DFT results

1. ordered In$_{0.5}$Ga$_{0.5}$P$_{0.25}$Sb$_{0.25}$As$_{0.5}$ (space group C2), ε = +1.5% along [010], all other strain components zero: SevenNet-0+D3(BJ) (machine-learned potential) strain energy E$_{s}$ 1.440 meV per atom, uniaxial stress (tension positive) 1.170 GPa
2. GeSi2 (space group C2/m), +3.6% uniaxial strain along [100], other dimensions held: GFN1-xTB (tight binding) strain energy E$_{s}$ 12.50 meV per atom, uniaxial stress (tension positive) 4.666 GPa
3. TiO2 (space group P6222), -4.5% biaxial strain in the (11-20) plane: SevenNet-0 (machine-learned potential) strain energy E$_{s}$ 19.00 meV per atom, average in-plane stress (tensile positive) -3.394 GPa
4. Sr$_{2}$TiRuO$_{6}$ (space group P4/mbm), (001)-plane biaxial strain: -2%: SevenNet-l3i5 (machine-learned potential) strain energy E$_{s}$ 8.374 meV per atom, average in-plane stress (tensile positive) -5.514 GPa
5. VTiCN (space group R3m), uniaxial strain ε = -1.5% along [0001]: GFN1-xTB (tight binding) strain energy E$_{s}$ 1.710 meV per atom, uniaxial stress (tension positive) -3.965 GPa
6. BaSr2Nb3O9 (space group P4/mmm), +2.4% biaxial strain in the (110) plane, other dimensions held: PET-OMat-S (machine-learned potential) strain energy E$_{s}$ 17.38 meV per atom, average in-plane stress (tensile positive) 7.923 GPa
7. ScTaB$_{4}$ (space group Pmmm), (001)-plane biaxial strain: -1%: PET-OMAD-S (machine-learned potential) strain energy E$_{s}$ 3.209 meV per atom, average in-plane stress (tensile positive) -5.738 GPa
8. TiZrCN (space group P4/mmm), uniaxial strain ε = +3% along [100]: SevenNet-0 (machine-learned potential) strain energy E$_{s}$ 9.656 meV per atom, uniaxial stress (tension positive) 8.983 GPa
9. SiO$_{2}$ (space group Pccn), (100)-plane biaxial strain: +2%: r²SCAN (remark: doubtful) strain energy E$_{s}$ 6.713 meV per atom
10. rock-salt SnSe (space group Fm-3m), +0.75% uniaxial strain along [001]: GGA-PBEsol strain energy E$_{s}$ 0.538 meV per atom, uniaxial stress (tension positive) 1.047 GPa
11. GaP (space group R-3m), -1.5% biaxial strain in the (0001) plane: r²SCAN strain energy E$_{s}$ 5.967 meV per atom, average in-plane stress (tensile positive) -3.125 GPa
12. Ge2SiN4 (space group P21/m), +1% uniaxial strain along [100]: GGA-PBEsol strain energy E$_{s}$ 0.723 meV per atom, uniaxial stress (tension positive) 2.266 GPa
13. ZrMoS$_{4}$, ultrathin sheet, +3.6% in-plane biaxial strain: GFN1-xTB (tight binding) strain energy E$_{s}$ 26.75 meV per atom, average in-plane stress σ$_{2D}$ (+ tensile, − compressive) 3.186 N/m
14. ordered PtS$_{0.5}$Se$_{1.5}$, ultrathin sheet, +4.8% in-plane biaxial strain: GFN1-xTB (tight binding) strain energy E$_{s}$ 38.57 meV per atom, average in-plane stress σ$_{2D}$ (+ tensile, − compressive) 3.041 N/m
15. ZnGePAs (space group R3m), (0001)-plane biaxial strain: +2%: PET-OMAD-S (machine-learned potential) strain energy E$_{s}$ 7.180 meV per atom, average in-plane stress (tensile positive) 2.662 GPa
16. Nb$_{2}$C (space group P-3m1), (0001) plane strained biaxially by +2.4%, remaining dimensions unchanged: MACE-MPA-0 (machine-learned potential) strain energy E$_{s}$ 24.95 meV per atom, average in-plane stress (tensile positive) 10.90 GPa